Calculated properties

Q: What does GGA-PBE give for K₂BiSbO₆ (R3)?
A: The bulk modulus K is 57 GPa.

Task: estimate the PET-OMat-S (machine-learned potential) result for HfTiAg (I4mm).
Answer: bulk modulus K 105 GPa

Q: What does GGA-PBE give for Al₃InP₂Sb₂ (Cm)?
A: The bulk modulus K is 58 GPa.

Task: estimate the GGA-PBE result for CaAg₃ (Pm3̄m).
Answer: bulk modulus K 53 GPa

Task: estimate the GGA-PBEsol result for Sc4MgZnS8 (F-43m).
Answer: bulk modulus K 79 GPa

Task: estimate the SevenNet-0 (machine-learned potential) result for Zr₂TaRuO₈ (Imm2).
Answer: bulk modulus K 192 GPa

Q: What does PET-MAD-S 1.6 (machine-learned potential) give for GaAl₅Sb₂As₄ (Pmm2)?
A: The bulk modulus K is 61 GPa.

Task: estimate the PET-OMat-S (machine-learned potential) result for Al₂NP (R3̄m).
Answer: bulk modulus K 147 GPa

Task: estimate the PET-MAD-S 1.6 (machine-learned potential) result for Sc₃AlInN₅ (Cm).
Answer: bulk modulus K 203 GPa

Q: What does GGA-PBEsol give for Zn₂Cd₄Se₃Te₃ (Cm)?
A: The bulk modulus K is 49 GPa.

Q: What does PET-MAD-S 1.6+D3(BJ) (machine-learned potential) give for Hf₃TiS₈ (P2/m)?
A: The bulk modulus K is 39 GPa.

Task: estimate the PET-OMat-S+D3(BJ) (machine-learned potential) result for HfSn₃S₄Se₄ (Pm).
Answer: bulk modulus K 33 GPa

Q: What does PET-OMat-S (machine-learned potential) give for HfTaZr2Ti4Si8 (Cm)?
A: The bulk modulus K is 148 GPa.

Q: What does GGA-PBEsol give for Zr2AlRu3 (P-3m1)?
A: The bulk modulus K is 207 GPa.

Task: estimate the MACE-MPA-0 (machine-learned potential) result for NiCuAl (I4mm).
Answer: bulk modulus K 145 GPa

Q: What does MACE-MPA-0 (machine-learned potential) give for WSiC2 (P63mc)?
A: The bulk modulus K is 158 GPa.

Q: What does PET-OMat-S (machine-learned potential) give for B1 YP?
A: The bulk modulus K is 82 GPa.

Q: What does r²SCAN give for CsRbPtI6 (F-43m)?
A: The bulk modulus K is 11 GPa.

Q: What does GGA-PBEsol give for Al₆AsP₂Sb₃ (Pmm2)?
A: The bulk modulus K is 65 GPa.

Q: What does MACE-MPA-0 (machine-learned potential) give for TiIrO₃ (R3c)?
A: The bulk modulus K is 265 GPa.

Q: What does SevenNet-0 (machine-learned potential) give for In₃PSb₂ (Imm2)?
A: The bulk modulus K is 39 GPa.

Task: estimate the PET-MAD-S 1.6 (machine-learned potential) result for RbKBa₆ (P6̄m2).
Answer: bulk modulus K 5 GPa

Q: What does SevenNet-0 (machine-learned potential) give for Al₄B₄As₅PSb₂ (P1)?
A: The bulk modulus K is 83 GPa.

Task: estimate the GGA-PBEsol result for Ti₂SiGe (C2/m).
Answer: bulk modulus K 134 GPa